{"formula": "kalsilite (KAlSiO4)", "sg": "P63", "case": "+1% biaxial strain in the (0001) plane", "xc": "PET-OMat-S (machine-learned potential)", "ΔE vs. the undeformed cell [meV atom⁻¹]": 1.095, "mean in-plane stress σ∥ (positive = tensile) [GPa]": 1.153}
{"formula": "Ga2AlAsSb2", "sg": "P3m1", "case": "(0001) in-plane biaxial strain of +1.5%, no out-of-plane cell relaxation", "xc": "SevenNet-l3i5 (machine-learned potential)", "ΔE vs. the undeformed cell [meV atom⁻¹]": 3.558, "mean in-plane stress σ∥ (positive = tensile) [GPa]": 1.311}
{"formula": "rocksalt PbSe", "sg": "Fm-3m", "case": "-1.6% uniaxial deformation along [110]", "xc": "PET-MAD-S 1.6 (machine-learned potential)", "ΔE vs. the undeformed cell [meV atom⁻¹]": 0.939, "applied uniaxial stress (σ > 0 for tension) [GPa]": -0.654}
{"formula": "ZrTiCr2Fe2", "sg": "Amm2", "case": "(010) in-plane biaxial strain of -3%", "xc": "PET-OMat-S (machine-learned potential)", "ΔE vs. the undeformed cell [meV atom⁻¹]": 19.39, "mean in-plane stress σ∥ (positive = tensile) [GPa]": -8.168}
{"formula": "C", "case": "free-standing 2D crystal, +3.2% equibiaxial in-plane strain", "xc": "GFN1-xTB (tight binding)", "ΔE vs. the undeformed cell [meV atom⁻¹]": 73.50, "mean in-plane 2D stress (positive = tensile) [N/m]": 13.04}
{"formula": "Mg5ZnO6", "sg": "Cmmm", "case": "(001) in-plane biaxial strain of +1%", "xc": "PET-OMat-S (machine-learned potential)", "ΔE vs. the undeformed cell [meV atom⁻¹]": 1.638, "mean in-plane stress σ∥ (positive = tensile) [GPa]": 2.639}
{"formula": "AgCuS", "sg": "Cmcm", "case": "+1.2% uniaxial deformation along [100]", "xc": "r²SCAN", "ΔE vs. the undeformed cell [meV atom⁻¹]": 0.564, "applied uniaxial stress (σ > 0 for tension) [GPa]": 0.855}
{"formula": "Co4GeSi3", "sg": "R3", "case": "+2% uniaxial strain along [11-20]", "xc": "MACE-MPA-0+D3(BJ) (machine-learned potential)", "ΔE vs. the undeformed cell [meV atom⁻¹]": 4.464, "applied uniaxial stress (σ > 0 for tension) [GPa]": 6.498}